ZrRb2F6 (P-3m1) was studied in LAK, where its formation energy equals -3.77 eV/atom.